compound & space group & system & functional & remark & result & experiment \\
\hline
monoclinic Sn2Si3C4Ge & #8 & neutral antisite Ge on the Si sublattice (next to 2 C), 30-atom supercell & DFT-PBE & - & density of states within about 0.4 eV of the Fermi energy 0.096 states/eV per atom & - \\
hexagonal TaMoSe4 & #187 & Bi at the Se position (next to 3 Mo), 1 out of 16 & rev-vdW-DF2 & doubtful & density of states within about 0.4 eV of the Fermi energy 0.525 states/eV per atom & - \\
trigonal TaMoSSe3 & #156 & As at the S position, 1 out of 4 & DFT-PBE & - & density of states within about 0.4 eV of the Fermi energy 0.464 states/eV per atom & - \\
cubic ruthenium & #225 & substitutional Fe, 1 out of 27 & LAK & - & density of states within about 0.4 eV of the Fermi energy 1.071 states/eV per atom; spin polarisation in the vicinity of the Fermi level -0.31 %; M_tot per cell 1.003 μ_B; maximum local spin moment 3.261 μ_B & - \\
trigonal PtMoSe3Te & #156 & Bi at the Te position, 1 out of 4 & r2SCAN+rVV10 & - & density of states within about 0.4 eV of the Fermi energy 0.484 states/eV per atom & - \\
TaW3Se8 & Pmm2 & neutral W interstitial, 24-atom cell & PBE+D3(BJ) & - & density of states within about 0.4 eV of the Fermi energy 0.238 states/eV per atom & - \\
monoclinic Co4PdPtNi8 & #10 & - & DFT-PBE & - & density of states within about 0.4 eV of the Fermi energy 1.351 states/eV per atom; spin polarisation in the vicinity of the Fermi level -69.42 %; maximum local spin moment 1.808 μ_B; ΔH_mix relative to Co2PdNi4 (R-3m) and Co2PtNi4 (R-3m) -1.487 meV per atom & - \\
trigonal LiAg2 & #164 & - & vdW-DF-cx & - & density of states within about 0.4 eV of the Fermi energy 0.276 states/eV per atom & - \\
tetragonal ZrTi2N3 & #139 & neutral vacant N site (next to 5 Ti and 1 Zr), 30-atom supercell & DFT (r2SCAN) & - & density of states within about 0.4 eV of the Fermi energy 0.426 states/eV per atom & - \\
TiPdGe & P-62m & Sb substituting for Ge (next to 6 Pd and 3 Ti), 1 in 9 & DFT (r2SCAN) & - & density of states within about 0.4 eV of the Fermi energy 0.549 states/eV per atom & - \\
cubic FeGe2TaO6 & #225 & - & DFT-PBEsol & doubtful & density of states within about 0.4 eV of the Fermi energy 0.298 states/eV per atom; spin polarisation in the vicinity of the Fermi level -91.24 % & - \\
hexagonal Li2CuP & #194 & Cd at the Li position, 1 out of 16 & DFT (r2SCAN) & - & density of states within about 0.4 eV of the Fermi energy 0.082 states/eV per atom & - \\
orthorhombic HfWO4 & #65 & - & DFT-PBEsol & doubtful & density of states within about 0.4 eV of the Fermi energy 0.598 states/eV per atom & - \\
monoclinic TiTaSi4 & #11 & - & WC & - & density of states within about 0.4 eV of the Fermi energy 0.412 states/eV per atom & - \\
CSi5 & P3m1 & neutral Si vacancy (site 5 of 5), 24-atom cell & GFN1-xTB (tight binding) & - & density of states within about 0.4 eV of the Fermi energy 0.342 states/eV per atom & - \\
trigonal TiMoS2Te2 & #156 & Sb at the S position (next to 3 Mo), 1 out of 8 & rev-vdW-DF2 & - & density of states within about 0.4 eV of the Fermi energy 0.551 states/eV per atom & - \\
tetragonal RuNiAl2 & #99 & Sn at the Al position (site 4 of 6), 16.7% Sn doping & DFT-PBEsol & - & density of states within about 0.4 eV of the Fermi energy 0.484 states/eV per atom & - \\
orthorhombic Si11PC4 & #44 & - & AM05 & - & density of states within about 0.4 eV of the Fermi energy 0.160 states/eV per atom & - \\
hexagonal Mo2CrN3 & #187 & Sb at the Mo position, 25% Sb doping & DFT-PBEsol & - & density of states within about 0.4 eV of the Fermi energy 0.518 states/eV per atom & - \\
RhCo2Ni & Pmm2 & - & DFT (LDA) & - & density of states within about 0.4 eV of the Fermi energy 1.242 states/eV per atom; spin polarisation in the vicinity of the Fermi level -33.62 %; maximum local spin moment 1.770 μ_B & - \\
Pt2TiAl6 & C2/m & Cd substituting for Al (4-fold site), 1 in 24 & DFT (r2SCAN) & - & density of states within about 0.4 eV of the Fermi energy 0.547 states/eV per atom & - \\
orthorhombic NbVN2 & #25 & neutral N self-interstitial, 32-atom supercell & DFT-PBEsol & - & density of states within about 0.4 eV of the Fermi energy 0.198 states/eV per atom & - \\
trigonal NbSiC2 & #156 & - & DFT-PBEsol & - & density of states within about 0.4 eV of the Fermi energy 0.222 states/eV per atom & - \\
NbWTe2S2 & - & freestanding sheet & DFT-PBE & doubtful & density of states within about 0.4 eV of the Fermi energy 0.498 states/eV per atom & - \\
Ti2NbCo4Al5 & Pm & - & DFT (r2SCAN) & - & density of states within about 0.4 eV of the Fermi energy 0.730 states/eV per atom; ΔH_mix relative to Ti3Co4Al5 (Pm) and Nb3Co4Al5 (Pm) 5.780 meV per atom & - \\
hexagonal Ag3Li3Ga2 & #187 & - & PBE+D3(BJ) & - & density of states within about 0.4 eV of the Fermi energy 0.339 states/eV per atom & - \\
pyrite-type PtBi2 & Pa-3 & Ag substituting for Pt, 12.5% Ag & DFT-PBE & - & density of states within about 0.4 eV of the Fermi energy 0.451 states/eV per atom & - \\
rhombohedral Hf2CN & #166 & Sn at the Hf position, 7.14% Sn doping & DFT-PBE & - & density of states within about 0.4 eV of the Fermi energy 0.231 states/eV per atom & - \\
monoclinic NbWS2Se2 & #6 & - & DFT-PBEsol & - & density of states within about 0.4 eV of the Fermi energy 0.482 states/eV per atom & - \\
Fe3O4 & Fd-3m & - & DFT (r2SCAN) & not the ground state & density of states within about 0.4 eV of the Fermi energy 1.088 states/eV per atom; spin polarisation in the vicinity of the Fermi level 2.45 %; maximum local spin moment 3.747 μ_B & ordered moment = 3.6 μB (single crystal, for Fe, 298 K, B (octahedral) site, possibly 1.2% Ti, room temperature uncertain) \\
beta-AgMgSb & - & neutral vacant Ag site, 24-atom supercell & WC & - & density of states within about 0.4 eV of the Fermi energy 0.305 states/eV per atom & - \\
LaNi2SnSi & I4mm & As substituting for Si, 1 in 5 & DFT-PBEsol & - & density of states within about 0.4 eV of the Fermi energy 0.714 states/eV per atom & - \\